First-principles data

Task: estimate the DD-PBE0 on HSE06 geometries result for a pair made of an oxygen vacancy and substitutional nitrogen on the oxygen site in ZnO (charge 0, spin 1/2, about Cs symmetry, nucleus: Zn with 3 O at 1.93 to 1.98 Å, 3.37 Å from the atom with the most spin) (remark: this charge is never the stable one; the isotropic part lacks core polarization).
Answer: isotropic part of the zinc-67 hyperfine coupling 59.9 MHz and axial hyperfine parameter b(⁶⁷Zn) (where A∥ = a + 2b) 4.72 MHz